Computed values

PBEsol predicts that Ac2CoScO6 in Fm-3m has a density of 8.95 g/cm³.
r2SCAN+rVV10 predicts that ordered CsI0.8Br0.2 in Imm2, No. 44 has a density of 4.45 g/cm³, an energy above competing phases of 24 meV/atom and a cohesive energy of 2.95 eV/atom.
r²SCAN gives Cs3GdCu2S4 in R-3m, No. 166 a density of 4.97 g/cm³, an energy above competing phases of 56 meV/atom and a cohesive energy of 3.88 eV/atom.
PBE predicts that UTc2Sn in P63/mmc has a density of 11.33 g/cm³ and an energy above competing phases of -29 meV/atom.
r2SCAN+U+rVV10 gives MgCrSi2O6 in C2/c, No. 15 a density of 3.64 g/cm³ and an energy above competing phases of 45 meV/atom.
r²SCAN gives HgAs in Pbca, No. 61 a density of 8.66 g/cm³, an energy above competing phases of 46 meV/atom and a cohesive energy of 1.62 eV/atom.
r2SCAN+rVV10 gives LiMo2O4 in P-1, No. 2 a density of 5.85 g/cm³, an energy above competing phases of 37 meV/atom and a cohesive energy of 5.68 eV/atom.
PBE gives Ta6Os3Cu in P4/mmm, No. 123 a density of 17.40 g/cm³, an energy above competing phases of 110 meV/atom, a cohesive energy of 7.94 eV/atom and a states at Fermi level of 0.67 per eV per atom.
r²SCAN predicts that MgFeGe in P4/nmm, No. 129 has a density of 5.28 g/cm³, an energy above competing phases of 43 meV/atom, a cohesive energy of 3.58 eV/atom and a states at Fermi level of 0.41 per eV per atom.
PBE predicts that NbFeP in Pnma, No. 62 has a density of 7.79 g/cm³, an energy above competing phases of -129 meV/atom, a cohesive energy of 6.04 eV/atom and a states at Fermi level of 0.29 per eV per atom.
r²SCAN predicts that Cs3NbTe4 in P-421c, No. 114 has a density of 4.19 g/cm³ and an energy above competing phases of -69 meV/atom.
PBE gives Cu2BeAl2S5 in C222 a density of 3.26 g/cm³, an energy above competing phases of 27 meV/atom and a cohesive energy of 4.13 eV/atom.